| Crystal | Symmetry | Theory | V/N [A^3/atom] |
|---|---|---|---|
| Ni3Pd2Ag | P-1 | r2SCAN | 13 |
| AuReN2 | P63/mmc | r2SCAN | 12 |
| Li4CaMg2Si2N6 | C2/m | r2SCAN | 10 |
| NiPdSi | P4/nmm | r2SCAN | 13 |